DFT results

Q: What does ωB97X-D3(BJ) give for the gas-phase proton-transfer reaction IrClF5 + HCl → IrCl2F4 + HF?
A: The internuclear separation of the reacting Ir–F bond in the first reactant is 1.84 Å, the Mayer bond order of the first reactant's reacting iridium–fluorine bond is 0.93, the Hirshfeld atomic charge on iridium in reactant 1 is 0.78 e, the second reactant's reacting H–Cl bond length is 1.28 Å and the Mayer bond order of the reacting H-Cl bond in the second reactant is 0.99.